DFT results

| Crystal | Space group | Theory | Result |
|---|---|---|---|
| YbPuSi2O7 | C2 | r2SCAN+U | magnitude of the Yb spin magnetic moment with spin-orbit coupling 0.60 μ_B; magnitude of the Pu spin magnetic moment with spin-orbit coupling 4.01 μ_B |
| TlMnF6 | P-1 | r2SCAN+U | magnitude of the Mn spin magnetic moment with spin-orbit coupling 3.29 μ_B |
| PbCrVO5 | C2/c | r2SCAN+U | magnitude of the Cr spin magnetic moment with spin-orbit coupling 2.33 μ_B |
| V3Te4 | P6_3/m | r2SCAN+rVV10 | magnitude of the V spin magnetic moment with spin-orbit coupling 2.09 μ_B |
| Pt2MnIn | I4/mmm | r²SCAN | magnitude of the Pt spin magnetic moment with spin-orbit coupling 0.16 μ_B; magnitude of the Mn spin magnetic moment with spin-orbit coupling 4.11 μ_B; total spin magnetization with SOC 4.41 μB per formula unit |
| Hf3VRu2 | P4/mmm | r²SCAN | magnitude of the V spin magnetic moment with spin-orbit coupling 2.38 μ_B |
| FrFeF3 | C2/m | r2SCAN+U | magnitude of the Fe spin magnetic moment with spin-orbit coupling 3.47 μ_B |
| K3AcNp2S6 | C2/m | r2SCAN+rVV10 | magnitude of the Np spin magnetic moment with spin-orbit coupling 3.52 μ_B; total spin magnetization with SOC 7.74 μB per formula unit |
| LiUSb2S6 | P2_1/c | r2SCAN+rVV10 | magnitude of the U spin magnetic moment with spin-orbit coupling 1.10 μ_B |
| Li2CaPaS4 | I-4m2 | r²SCAN | magnitude of the Pa spin magnetic moment with spin-orbit coupling 0.79 μ_B; total spin magnetization with SOC 0.92 μB per formula unit |
| K2NaNpO4 | P2/m | r2SCAN+U | magnitude of the Np spin magnetic moment with spin-orbit coupling 1.63 μ_B; total spin magnetization with SOC 1.90 μB per formula unit |
| Mn2Pt2O7 | Fd-3m | r2SCAN+U | magnitude of the Mn spin magnetic moment with spin-orbit coupling 3.94 μ_B; total spin magnetization with SOC 8.03 μB per formula unit |
| Na2Pa2USe6 | C2/m | r2SCAN+rVV10 | magnitude of the Pa spin magnetic moment with spin-orbit coupling 1.00 μ_B; magnitude of the U spin magnetic moment with spin-orbit coupling 2.44 μ_B |
| Cs2KCmI6 | Fm-3m | r2SCAN+rVV10 | size of the spin moment μ_S per curium atom with spin-orbit interaction included 6.64 μ_B; total spin magnetization with SOC 6.84 μB per formula unit |
| CsAcMnTe3 | P2_1/m | r2SCAN+rVV10 | magnitude of the Mn spin magnetic moment with spin-orbit coupling 4.30 μ_B |
| MnSb4O12 | P1 | r2SCAN+U | magnitude of the Mn spin magnetic moment with spin-orbit coupling 2.55 μ_B |
| PbNi2ScO6 | R3 | r2SCAN+U | magnitude of the Ni spin magnetic moment with spin-orbit coupling 1.46 μ_B; total spin magnetization with SOC 3.00 μB per formula unit |
| Sr2YOsO6 | P21/c | r²SCAN | magnitude of the Os spin magnetic moment with spin-orbit coupling 1.33 μ_B |
| CsAgPuCl6 | P-31c | r2SCAN+U | magnitude of the Pu spin magnetic moment with spin-orbit coupling 3.70 μ_B; total spin magnetization with SOC 3.86 μB per formula unit |
| NiPuBr6 | C2/m | r2SCAN+U+rVV10 | magnitude of the Ni spin magnetic moment with spin-orbit coupling 1.63 μ_B; magnitude of the Pu spin magnetic moment with spin-orbit coupling 3.87 μ_B |
| K2Pt3PuO12 | R-3m | r²SCAN | magnitude of the Pt spin magnetic moment with spin-orbit coupling 0.24 μ_B; magnitude of the Pu spin magnetic moment with spin-orbit coupling 1.10 μ_B; total spin magnetization with SOC 3.60 μB per formula unit |
| ScNi4Ir | F-43m | r²SCAN | magnitude of the Ni spin magnetic moment with spin-orbit coupling 0.58 μ_B; magnitude of the Ir spin magnetic moment with spin-orbit coupling 0.42 μ_B; total spin magnetization with SOC 2.24 μB per formula unit |
| Rb3NaPu2Se6 | C2/m | r2SCAN+rVV10 | magnitude of the Pu spin magnetic moment with spin-orbit coupling 3.98 μ_B |
| CrHfN | P4/nmm | r²SCAN | magnitude of the Cr spin magnetic moment with spin-orbit coupling 1.88 μ_B |